First-principles data

formula & case & theory & remark & log10 of the uptake rate on Mo(110) over that on HfO2 (250 °C) & log10 of the uptake rate on Mo(110) over that on HfO2 (400 °C) \\
\hline
clean Mo(110) vs. amorphous HfO$_{2}$ with 6.7 OH/nm² & initial uptake of MoO2Cl2 after the inhibitor butanal (100 Pa; a full layer wherever it stays), partial pressure of the precursor: 10 Pa & transition-state theory on optB88-vdW//r²SCAN+rVV10 (no better than guessing on published processes) & r2SCAN+rVV10 missed its lab check on sticking probabilities; first steps on ideal surfaces, not a film's selectivity; one patch of a glass that a learned potential made; this approach missed its lab check on selectivity; uptake on HfO2 is rough; uptake on Mo(110) is rough & -11.6 & -10.2 \\